Relaxed structures from a DFT study of C on N's site next to Li on Al's site in AlN (P63mc)

They can include metastable forms, forms that only their symmetry keeps from distorting, and reference structures, such as a clean host or a free molecule. Many lattices were held, and may come from another functional. Learned potentials proposed many of the starting structures, and made any amorphous part.

A supercell with the defect (35 Al, 1 C, 1 Li and 35 N atoms, charge -2, net moment 1 μB), relaxed in r2SCAN:
72
Lattice="-7.7678 -2.6908 -4.9789 7.7678 2.6908 -4.9789 4.6607 -8.0725 4.9789" pbc="T T T"
N 1.555 -0.868 -8.052
N -1.563 -0.897 -8.05
Al 0.003 -1.813 -7.472
N 1.603 -4.482 -5.569
N 4.667 -4.49 -5.574
N -3.14 -1.76 -5.566
N 0.023 -1.755 -5.567
N 3.105 -1.8 -5.578
N 4.668 0.896 -5.574
C -1.556 -4.485 -5.399
Al 1.546 -6.27 -4.985
Al 4.656 -6.272 -4.966
Al -3.159 -3.566 -4.991
Al 0.047 -3.563 -4.995
Al 3.131 -3.585 -4.973
Al -1.56 -0.919 -4.984
Al 1.569 -0.89 -4.97
Al 6.206 1.79 -4.967
Al 4.667 -0.903 -4.947
N -4.629 -6.283 -3.082
N -1.548 -6.308 -3.065
N 1.554 -6.276 -3.081
N 4.641 -6.299 -3.071
N 7.779 -6.288 -3.074
N 6.216 -3.72 -3.112
N -3.131 -3.579 -3.063
N 0.026 -3.575 -3.063
N 3.111 -3.589 -3.074
N -1.56 -0.903 -3.081
N 1.53 -0.895 -3.074
N 4.543 -0.834 -3.116
N 7.888 -0.829 -3.116
Li 6.215 -1.791 -2.604
Al -3.099 -7.183 -2.484
Al 0.002 -7.172 -2.482
Al 3.098 -7.186 -2.483
Al 6.216 -7.162 -2.486
Al -4.671 -4.488 -2.492
Al -1.554 -4.488 -2.533
Al 1.563 -4.481 -2.484
Al 4.683 -4.479 -2.491
Al 7.749 -4.475 -2.491
Al -3.112 -1.8 -2.483
Al -0.006 -1.794 -2.483
Al 3.119 -1.781 -2.491
Al 9.315 -1.776 -2.497
Al 4.65 0.87 -2.49
N -1.562 -9.858 -0.583
N 0.01 -7.165 -0.594
N 3.1 -7.191 -0.583
N 6.223 -7.171 -0.582
N -1.55 -4.485 -0.609
N 1.563 -4.495 -0.596
N 4.641 -4.532 -0.587
N 7.793 -4.524 -0.588
N 10.875 -4.487 -0.585
N -0.019 -1.781 -0.595
N 3.052 -1.794 -0.585
Al -0.011 -8.947 0.011
Al -1.548 -6.271 0.035
Al 1.554 -6.276 0.01
Al 4.653 -6.3 0.004
Al 7.784 -6.292 0.012
Al 0.001 -3.589 0.031
Al 3.113 -3.587 0
Al 6.215 -3.642 -0.014
Al 1.528 -0.896 0.012
N 1.564 -6.281 1.907
N 4.659 -6.293 1.905
N 7.758 -6.26 1.907
Al 3.102 -7.183 2.495
Al 6.22 -7.179 2.494

A supercell with the defect (35 Al, 1 C, 1 Li and 35 N atoms, charge -2, net moment 1 μB), relaxed in HSE06:
72
Lattice="-7.7678 -2.6908 -4.9789 7.7678 2.6908 -4.9789 4.6607 -8.0725 4.9789" pbc="T T T"
N 1.555 -0.868 -8.052
N -1.563 -0.897 -8.049
Al 0.004 -1.814 -7.473
N 1.603 -4.483 -5.569
N 4.667 -4.49 -5.574
N -3.14 -1.76 -5.566
N 0.023 -1.755 -5.567
N 3.105 -1.801 -5.577
N 4.668 0.896 -5.573
C -1.556 -4.485 -5.396
Al 1.545 -6.27 -4.985
Al 4.656 -6.272 -4.966
Al -3.16 -3.565 -4.99
Al 0.048 -3.562 -4.994
Al 3.131 -3.585 -4.974
Al -1.56 -0.919 -4.984
Al 1.569 -0.89 -4.971
Al 6.206 1.79 -4.967
Al 4.668 -0.903 -4.947
N -4.628 -6.283 -3.082
N -1.548 -6.308 -3.064
N 1.554 -6.276 -3.081
N 4.641 -6.299 -3.071
N 7.779 -6.288 -3.074
N 6.216 -3.719 -3.113
N -3.131 -3.579 -3.062
N 0.026 -3.575 -3.062
N 3.111 -3.589 -3.074
N -1.561 -0.903 -3.081
N 1.53 -0.895 -3.074
N 4.544 -0.835 -3.116
N 7.887 -0.829 -3.117
Li 6.216 -1.791 -2.605
Al -3.099 -7.183 -2.484
Al 0.002 -7.172 -2.482
Al 3.098 -7.186 -2.483
Al 6.216 -7.162 -2.487
Al -4.671 -4.488 -2.492
Al -1.554 -4.488 -2.533
Al 1.564 -4.481 -2.484
Al 4.684 -4.479 -2.492
Al 7.749 -4.475 -2.492
Al -3.112 -1.8 -2.483
Al -0.006 -1.794 -2.483
Al 3.12 -1.78 -2.493
Al 9.314 -1.775 -2.498
Al 4.65 0.869 -2.491
N -1.562 -9.858 -0.583
N 0.011 -7.165 -0.593
N 3.1 -7.191 -0.582
N 6.223 -7.171 -0.582
N -1.55 -4.485 -0.61
N 1.563 -4.495 -0.595
N 4.641 -4.532 -0.587
N 7.793 -4.524 -0.588
N 10.874 -4.486 -0.584
N -0.02 -1.781 -0.594
N 3.052 -1.794 -0.585
Al -0.011 -8.947 0.011
Al -1.548 -6.271 0.035
Al 1.554 -6.276 0.009
Al 4.653 -6.3 0.004
Al 7.784 -6.292 0.012
Al 0.001 -3.588 0.03
Al 3.113 -3.587 0
Al 6.215 -3.644 -0.013
Al 1.527 -0.896 0.012
N 1.564 -6.281 1.907
N 4.659 -6.293 1.905
N 7.758 -6.26 1.908
Al 3.102 -7.183 2.495
Al 6.22 -7.179 2.493

A supercell with the defect (35 Al, 1 C, 1 Li and 35 N atoms, charge -2, net moment 1 μB), relaxed in PBEsol:
72
Lattice="-7.7678 -2.6908 -4.9789 7.7678 2.6908 -4.9789 4.6607 -8.0725 4.9789" pbc="T T T"
N 1.552 -0.868 -8.05
N -1.563 -0.897 -8.048
Al 0.001 -1.813 -7.472
N 1.606 -4.482 -5.569
N 4.669 -4.489 -5.573
N -3.142 -1.759 -5.566
N 0.025 -1.753 -5.567
N 3.107 -1.8 -5.577
N 4.669 0.894 -5.573
C -1.556 -4.485 -5.401
Al 1.545 -6.269 -4.985
Al 4.656 -6.271 -4.965
Al -3.16 -3.566 -4.996
Al 0.048 -3.563 -5.001
Al 3.133 -3.584 -4.973
Al -1.56 -0.921 -4.984
Al 1.572 -0.89 -4.97
Al 6.205 1.79 -4.966
Al 4.672 -0.905 -4.949
N -4.631 -6.284 -3.081
N -1.548 -6.31 -3.068
N 1.555 -6.276 -3.081
N 4.641 -6.296 -3.069
N 7.778 -6.285 -3.072
N 6.216 -3.707 -3.108
N -3.134 -3.579 -3.066
N 0.027 -3.575 -3.066
N 3.111 -3.589 -3.073
N -1.561 -0.903 -3.081
N 1.532 -0.896 -3.072
N 4.554 -0.841 -3.111
N 7.878 -0.834 -3.112
Li 6.216 -1.791 -2.599
Al -3.099 -7.184 -2.485
Al 0.003 -7.172 -2.482
Al 3.098 -7.185 -2.482
Al 6.216 -7.16 -2.485
Al -4.673 -4.489 -2.493
Al -1.555 -4.488 -2.547
Al 1.563 -4.482 -2.484
Al 4.683 -4.477 -2.49
Al 7.751 -4.473 -2.49
Al -3.112 -1.8 -2.484
Al -0.006 -1.794 -2.484
Al 3.12 -1.783 -2.491
Al 9.314 -1.777 -2.497
Al 4.652 0.868 -2.49
N -1.562 -9.858 -0.582
N 0.01 -7.163 -0.593
N 3.099 -7.192 -0.581
N 6.224 -7.17 -0.58
N -1.55 -4.485 -0.62
N 1.562 -4.494 -0.594
N 4.639 -4.533 -0.587
N 7.795 -4.525 -0.587
N 10.875 -4.486 -0.583
N -0.021 -1.783 -0.594
N 3.049 -1.794 -0.585
Al -0.013 -8.945 0.012
Al -1.547 -6.266 0.033
Al 1.554 -6.276 0.01
Al 4.653 -6.302 0.005
Al 7.785 -6.294 0.013
Al -0.002 -3.59 0.028
Al 3.113 -3.587 0.001
Al 6.215 -3.643 -0.02
Al 1.525 -0.896 0.013
N 1.565 -6.281 1.908
N 4.66 -6.294 1.907
N 7.76 -6.262 1.909
Al 3.103 -7.184 2.496
Al 6.222 -7.18 2.495

A supercell with the defect (35 Al, 1 C, 1 Li and 35 N atoms, charge -2, net moment 1 μB), relaxed in RPBE:
72
Lattice="-7.7678 -2.6908 -4.9789 7.7678 2.6908 -4.9789 4.6607 -8.0725 4.9789" pbc="T T T"
N 1.553 -0.869 -8.05
N -1.563 -0.897 -8.048
Al 0.001 -1.815 -7.472
N 1.605 -4.483 -5.569
N 4.669 -4.489 -5.573
N -3.141 -1.759 -5.566
N 0.024 -1.754 -5.567
N 3.108 -1.799 -5.577
N 4.668 0.893 -5.572
C -1.556 -4.485 -5.409
Al 1.545 -6.269 -4.985
Al 4.656 -6.27 -4.966
Al -3.158 -3.567 -4.999
Al 0.046 -3.564 -5.003
Al 3.132 -3.584 -4.973
Al -1.56 -0.92 -4.984
Al 1.571 -0.89 -4.97
Al 6.206 1.79 -4.966
Al 4.672 -0.906 -4.946
N -4.631 -6.284 -3.081
N -1.549 -6.308 -3.069
N 1.554 -6.276 -3.081
N 4.641 -6.296 -3.069
N 7.778 -6.285 -3.072
N 6.216 -3.7 -3.104
N -3.133 -3.579 -3.068
N 0.026 -3.575 -3.067
N 3.111 -3.589 -3.073
N -1.56 -0.903 -3.081
N 1.533 -0.896 -3.072
N 4.56 -0.845 -3.107
N 7.872 -0.838 -3.108
Li 6.216 -1.792 -2.591
Al -3.099 -7.183 -2.486
Al 0.002 -7.172 -2.483
Al 3.097 -7.185 -2.482
Al 6.215 -7.16 -2.486
Al -4.672 -4.489 -2.494
Al -1.555 -4.488 -2.544
Al 1.562 -4.481 -2.485
Al 4.683 -4.476 -2.491
Al 7.75 -4.472 -2.491
Al -3.112 -1.801 -2.484
Al -0.006 -1.795 -2.484
Al 3.122 -1.782 -2.491
Al 9.312 -1.776 -2.498
Al 4.653 0.867 -2.49
N -1.562 -9.859 -0.582
N 0.009 -7.163 -0.593
N 3.099 -7.191 -0.581
N 6.224 -7.17 -0.581
N -1.55 -4.485 -0.618
N 1.561 -4.493 -0.594
N 4.639 -4.532 -0.587
N 7.795 -4.524 -0.587
N 10.875 -4.487 -0.583
N -0.02 -1.784 -0.593
N 3.05 -1.794 -0.585
Al -0.013 -8.946 0.012
Al -1.548 -6.265 0.036
Al 1.554 -6.275 0.01
Al 4.653 -6.301 0.005
Al 7.785 -6.293 0.013
Al -0.003 -3.591 0.031
Al 3.113 -3.587 0
Al 6.215 -3.64 -0.022
Al 1.526 -0.896 0.012
N 1.564 -6.281 1.908
N 4.659 -6.293 1.907
N 7.76 -6.262 1.909
Al 3.103 -7.184 2.495
Al 6.222 -7.18 2.494
